The band of the bend of OH bonded to Si (mixed with the Si-O stretch of OH bonded to Si; motion of the slab's own bonds; the higher in wavenumber of 2 such; 2 modes per cell) at the reacting site after the step O-SiMe3* + AlCl3 → O-AlCl2* + SiMe3Cl (earlier: SiMe3(NMe2) binds at O-H and loses NMe2 as HNMe2) on α-cristobalite SiO2(101) with 4.9 single silanols per nm² (1.6 nm² cell) was studied in rev-vdW-DF2 (remark: such values missed their lab check in r2SCAN+rVV10; the product may have lower forms), where its ω_harm (intensity-weighted mean) equals 969 cm-1. Mg on Si's site next to Ti on Si's site in β-Si3N4 (space group P63/m) (charge -1, C1 symmetry, local vibrational mode: the 3rd highest of 4, mostly of atoms other than the defect's Mg, in a phonon gap) was studied in r2SCAN (remark: its lab check passed, but had no case like this), where its harmonic vibrational wavenumber equals 791 cm-1 and its vibrational frequency in the harmonic approximation with magnesium-26 rather than magnesium-24 in the defect center equals 790 cm-1.